{"formula": "perovskite (SrZrO3)_8 containing 1 Zr-site Zn and 2 Sr-site La", "case": "lowest-energy configuration found, zero stress, space group P1", "xc": "r2SCAN+rVV10", "remark": "not checked against measurements", "effective coordination number of La": 7.3, "largest displacement of La from its ideal site [Å]": 0.37, "mean bond length of Zr [Å]": 2.095, "shortest bond of Zr [Å]": 2.024, "effective coordination number of Zr": 6, "largest displacement of Zr from its ideal site [Å]": 0.04}